Simulation summary

| crystal | system | theory | remark | result |
|---|---|---|---|---|
| regular Si-Si bond with added 2 H near the interface of SiO2 on Si(001) | 0.2 Å into the a-SiO₂ from interface 2 | HISS | one site in one model; one charge is only metastable; the passivant doesn't stay bonded at the defect; the same calculation in HSE06 missed its lab check | thermodynamic transition level ε(+2/0) relative to the Si valence band maximum -0.45 eV |
| V_O near the interfaces of a HfO₂/SiO₂ bilayer on Si(110) | site bound to 4 Hf in a-HfO₂, 2.9 Å away from interface 2, the first between SiO₂ and HfO₂ | HISS | one site in one model; one charge is only metastable; the defect moves or rebonds away from this site; a nearby site is lower; a lower state of another sort isn't counted; a lower structure may be missing; the same calculation in HSE06 missed its lab check | thermodynamic transition level ε(+2/+1) relative to the Si valence band maximum 3.16 eV |